bare Ru(0001) slab, reaction Ru(chd)(CO)3 → Ru(chd)(CO)2* + CO* (Ru(chd)(CO)3 = tricarbonyl(1,3-cyclohexadiene)ruthenium) at a full inhibitor layer of aniline (bound by aniline → C6H6N* + ½ H2; 1.9 per nm²), slab cell with a surface area of 1.57 nm² by r2SCAN+rVV10 (remark: not checked against measurements) => reaction energy to the adsorbed products, relative to the separated reactants -4.47 eV
HCOOH* dissociation into HCO* and OH* on F-precovered Ir(111) (11.6 F/nm²), lateral cell area: 1.03 nm² by RPBE//rev-vdW-DF2 (remark: not checked against measurements) => ΔrE for separately adsorbed species 0.63 eV